Calculated properties

According to DFT-LDA, a Zn-on-Al substitution (site 1 of 2) in GaAl5P6 [P31m] (1 out of 15) has a theoretical widest gap in the density of states around E_F of 1.495 eV and a theoretical gap between the highest occupied and lowest unoccupied levels of 0.000 eV. At the HSE12 level, the (100) surface of Ta5Co [Cmmm] (9.1 Å film) shows a work function φ of 4.75 eV. At the r²SCAN level, a neutral H interstitial in Ca2RhPd [Fm-3m] (32-atom cell, from the pure elements) shows a defect formation energy of -0.79 eV. At the r²SCAN level, a N-on-O substitution (site 8 of 9) in Pb3ZrTi2O9 [Pm] (5.56% N doping) shows a unit-cell edge length a of 5.814 Å, a lattice constant b of 4.023 Å, a c lattice constant of 8.980 Å, an avg. dopant–NN distance (2 neighbors) of 2.118 Å and an atomic volume change ΔΩ/Ω_0 of 0.393 %.